Computed values

MgIrGe (Pnma) by r²SCAN → product of resistivity and electron mean free path along the least favourable axis 23.7 ×10⁻¹⁶ Ω m²
Ag1 Au6 Ga1 Sr2 (C2/m, monoclinic) by r²SCAN → product of resistivity and electron mean free path along the least favourable axis 33.3 ×10⁻¹⁶ Ω m²
NiPd6Sb (C2/m) by r²SCAN → product of resistivity and electron mean free path along the least favourable axis 19.7 ×10⁻¹⁶ Ω m², current spin polarisation P 30 %
Ni8GaAs2 (C2/m) by r²SCAN → product of resistivity and electron mean free path along the least favourable axis 15.1 ×10⁻¹⁶ Ω m²
RhAuSb6 (C2/m) by r2SCAN+rVV10 → product of resistivity and electron mean free path along the least favourable axis 28.1 ×10⁻¹⁶ Ω m²
Hf2NbSi2 (P4/mbm) by r²SCAN → product of resistivity and electron mean free path along the least favourable axis 22.8 ×10⁻¹⁶ Ω m²
YMg2 (Pnma) by r²SCAN → product of resistivity and electron mean free path along the least favourable axis 22.5 ×10⁻¹⁶ Ω m²
ZrPd2P2 (P-3m1) by r²SCAN → product of resistivity and electron mean free path along the least favourable axis 9.72 ×10⁻¹⁶ Ω m²
Al1 Ni1 Ta4 (P4/mcc, tetragonal) by r²SCAN → product of resistivity and electron mean free path along the least favourable axis 28.3 ×10⁻¹⁶ Ω m²
Ba1 Cd2 Ge2 (I4/mmm, tetragonal) by r²SCAN → product of resistivity and electron mean free path along the least favourable axis 44.5 ×10⁻¹⁶ Ω m²
Al5 Hf1 Rh2 (I4/mmm, tetragonal) by r²SCAN → product of resistivity and electron mean free path along the least favourable axis 27.7 ×10⁻¹⁶ Ω m²
C2 N2 Nb1 Zr3 (R-3m, rhombohedral) by r²SCAN → product of resistivity and electron mean free path along the least favourable axis 11.7 ×10⁻¹⁶ Ω m²